PBE0-D3(BJ)/SMD//B3LYP-D4 run on the aqueous cleavage of the Si-H bond of Si(OSiH3)3-H (a cluster model of silicon's native oxide) by NH2O⁻, 3 further explicit waters, etchant at 1 mol/L, associative path (remark: this method missed its lab check; in ωB97M-V/SMD it lies below a neighboring minimum, so is no barrier from that side) finished: relative Gibbs energy of TS1 (Si-O formation, 25 °C, separated reactants taken as zero) = 34.3 kJ mol⁻¹
LC-ωPBE-D3(BJ)/SMD//B3LYP-D4 run on HF-induced Si–H bond rupture in SiF3-H in aqueous media, with 3 extra explicit water molecules and 1 M etchant, via an associative route (remark: this method missed its lab check; in ωB97M-V/SMD it lies below a neighboring minimum, so is no barrier from that side) finished: relative Gibbs free energy of TS1 (Si-F bond forming and 2 H transfers, 25 °C, separated reactants set to zero) = 28.3 kJ mol⁻¹
PBE0-D3(BJ)/SMD//B3LYP-D4 run on HF-induced splitting of SiH(GeH3)2-GeH3 (SiGe model cluster) at its Si–Ge bond under aqueous conditions, with 3 extra explicit water molecules and 1 M etchant, via an associative route (remark: this method missed its lab check; in ωB97M-V/SMD it lies below a neighboring minimum, so is no barrier from that side) finished: relative Gibbs free energy of TS1 (Si-F bond forming and 2 H transfers, 25 °C, separated reactants set to zero) = 80.2 kJ mol⁻¹, G_rel of the 3rd TS (H transfer, T = 25 °C, zero at separated reactants) = 96.2 kJ mol⁻¹
r2SCAN-D4/SMD//B3LYP-D4 run on aqueous cleavage of the Si-Si bond of Si(OSiH3)2(SiH3)-SiH3 (a cluster model of silicon under its native oxide) by F⁻, with 3 extra explicit water molecules and 1 M etchant, via an associative route (remark: this method missed its lab check; no saddle was found, so a constrained structure stands in for it) finished: relative Gibbs energy of TS1 (Si-F formation, 25 °C, separated reactants taken as zero) = 70.7 kJ mol⁻¹
ωB97M-V/C-PCM//B3LYP-D4 run on silicon nitride wet-etch step in which water, aided by HF, cleaves the Si-N bond of the model cluster SiF3-NHSiH3 in aqueous solution, with 3 extra explicit water molecules and 1 M etchant, via an associative route (remark: this method missed its lab check; in ωB97M-V/SMD it lies below a neighboring minimum, so is no barrier from that side; the vibrations don't confirm a saddle) finished: relative Gibbs energy of TS1 (Si-O formation, 25 °C, separated reactants taken as zero) = 34.1 kJ mol⁻¹
PBE0-D3(BJ)/SMD//B3LYP-D4 run on H3O⁺-mediated Si–C bond hydrolysis in SiF3–CH3 (low-k SiCOH cluster model) in aqueous solution, with 2 extra explicit water molecules and 1 M etchant, via an associative route (remark: this method missed its lab check; in ωB97M-V/SMD it lies below a neighboring minimum, so is no barrier from that side; probably too high, as the hydronium must stay beside the bond) finished: relative Gibbs energy of TS1 (Si-O formation, 25 °C, separated reactants taken as zero) = 65.3 kJ mol⁻¹
LC-ωPBE-D3(BJ)/SMD//B3LYP-D4 run on aqueous-phase oxidation of Ge(SiH3)(OH)2-SiH3 (a cluster representing SiGe) at the Ge-Si bond by the HO2⁻ ion, 3 additional explicit water molecules, 1 M etchant, stepwise oxidation (remark: this method missed its lab check; no saddle was found, so a constrained structure stands in for it) finished: relative Gibbs energy of TS1 (Ge-O formation, 25 °C, separated reactants taken as zero) = 26.8 kJ mol⁻¹
LC-ωPBE-D3(BJ)/SMD//B3LYP-D4 run on OH⁻ attack on a GeH(GeH3)2-SiH3 cluster representing SiGe with Ge–Si bond rupture in aqueous medium, reactants plus 3 explicit H2O, etchant conc. 1 M, direct non-adduct route (remark: this method missed its lab check; no saddle was found, so a constrained structure stands in for it) finished: free energy of TS1 (forming Ge-O, breaking Ge-Si) relative to isolated reactants at 25 °C = 134.4 kJ mol⁻¹
ωB97M-V/C-PCM//B3LYP-D4 run on Ge–Cl cleavage reaction of Ge(OH)3-Cl with OH⁻ in water, with 3 extra explicit water molecules and 1 M etchant, via an associative route (remark: this method missed its lab check; in ωB97M-V/SMD it lies below a neighboring minimum, so is no barrier from that side) finished: relative Gibbs energy of TS1 (Ge-O formation, 25 °C, separated reactants taken as zero) = -7.0 kJ mol⁻¹, relative Gibbs energy of TS2 (hydrogen transfer, 25 °C, separated reactants as zero) = -3.6 kJ mol⁻¹, ΔG‡(TS3) relative to separated reactants (Ge–Cl scission + 2 H transfers, 25 °C) = -9.3 kJ mol⁻¹
ωB97M-V/SMD//B3LYP-D4 run on oxidative attack of H2O2 together with HF on the Si–Si bond of the silicon model cluster Si(SiH3)F2-SiH3 in water, nonconcerted oxidation, 3 additional explicit H₂O, 1 M preformed etchant complex (remark: this method missed its lab check; in ωB97M-V/SMD it lies below a neighboring minimum, so is no barrier from that side) finished: Gibbs free energy difference ΔG at 25 °C of transition state 1 (Si-O formation accompanied by H transfer) with respect to the sum of the isolated reactants = 37.3 kJ mol⁻¹
r2SCAN-D4/SMD//B3LYP-D4 run on aqueous oxidation of the Si-As bond of Si(OH)3-AsH2 (a cluster model of arsenic-doped silicon) by H2O2, 3 additional explicit water molecules, 1 M etchant, stepwise oxidation (remark: this method missed its lab check; in ωB97M-V/SMD it lies below a neighboring minimum, so is no barrier from that side) finished: Gibbs free energy difference ΔG at 25 °C of transition state 1 (Si-O formation accompanied by H transfer) with respect to the sum of the isolated reactants = 57.4 kJ mol⁻¹, relative Gibbs energy of TS2 (hydrogen transfer, 25 °C, separated reactants as zero) = 51.9 kJ mol⁻¹
r2SCAN-D4/SMD//B3LYP-D4 run on Si-Si scission by HF2⁻(aq) (Si model cluster: Si(SiH3)F2-SiH3), with 3 extra explicit water molecules and 1 M etchant, via an associative route (remark: this method missed its lab check; in ωB97M-V/SMD it lies below a neighboring minimum, so is no barrier from that side; the vibrations don't confirm a saddle) finished: relative Gibbs energy of TS1 (Si-F formation, 25 °C, separated reactants taken as zero) = 17.0 kJ mol⁻¹